Computed values

cyclo[CH(SiH)CHCHCHCH]* -> (Cp)* + SiH* on Si-terminated Mo$_{5}$Si$_{3}$(110) was studied in rev-vdW-DF2, where its length of the breaking Si-C bond in the transition state equals 2.63 Å, its ν‡ (magnitude of the imaginary frequency, fixed slab) equals 225 cm^-1, its net Bader charge of the adsorbate at the transition state equals -1.29 e and its zero-point energy correction to the forward activation energy equals -0.06 eV.
the reaction Si(CH3)(CHCH2)* → SiCHCH2* + CH3* on Al/Cu-terminated η2-CuAl(001) (axes b < c < a) was studied in rev-vdW-DF2, where its length of the breaking Si-C bond in the transition state equals 2.35 Å, its ν‡ (magnitude of the imaginary frequency, fixed slab) equals 207 cm^-1, its net Bader charge of the adsorbate at the transition state equals -2.09 e and its zero-point energy correction to the forward activation energy equals -0.06 eV.